crystal  system  method  Ir-Br distance at the transition state (a bond that the reaction forms) [Å]  Ir-Br distance at the transition state (a bond that the reaction breaks, shorter of two) [Å]  Ir-Br distance at the transition state (a bond that the reaction breaks, longer of two) [Å]  lower bound on the transition state's imaginary frequency [cm-1]
Ir(111) with 3.9 Br per nm² on its terrace  etch step *IrBr + *Br → IrBr2(g) (the Ir is an adatom, and takes Br from the terrace), 1.02 nm² cell  r2SCAN+rVV10  3.31  3.01  3.40  51